Computed values

We ran DFT (PBEsol) on NbAlO4 in Pbcn, no. 60 and found that its heat of formation is -2.88 eV per atom.
When Ni3Pt3Fe2 in P4mm, no. 99 is calculated with DFT (r2SCAN) (remark: doubtful: it includes the strain energy of another functional's geometry), the heat of formation is -0.20 eV per atom.
We ran DFT (PBEsol) on Ga6Ti2C in Fm-3m, no. 225 and found that its heat of formation is 0.22 eV per atom.
We ran DFT-LDA on PbBeSSe in P3m1, no. 156 (remark: doubtful: it includes the strain energy of another functional's geometry) and found that its heat of formation is -0.51 eV per atom.
When Au3Cl2Br in I4/mmm, no. 139 is calculated with DFT (PBE), the heat of formation is 0.12 eV per atom.
When AlBSb2 in Pmma, no. 51 is calculated with r2SCAN+rVV10 (remark: doubtful: it includes the strain energy of another functional's geometry), the heat of formation is 0.70 eV per atom.
When NiSrCO4 in Ccc2, no. 37 is calculated with PBE+U, the heat of formation is -2.12 eV per atom.
When B4N3Sb in Cm is calculated with DFT (r2SCAN), the heat of formation is -0.36 eV per atom.
When ordered Ga0.5Al0.5N in P3m1, no. 156 (P3m1 ordering, 17% unlike pairs) is calculated with DFT (PBE), the heat of formation is -0.94 eV per atom.
When PtSr4O6 in R-3c, no. 167 is calculated with DFT (r2SCAN) (remark: doubtful: it includes the strain energy of another functional's geometry), the heat of formation is -2.52 eV per atom.
When HfLaKO4 in P4/nmm, no. 129 is calculated with DFT (PBEsol), the heat of formation is -3.20 eV per atom.
We ran DFT (PBEsol) on ordered Sn0.25Ge0.75Se0.5Te0.5 in C2/m, no. 12 and found that its heat of formation is -0.19 eV per atom.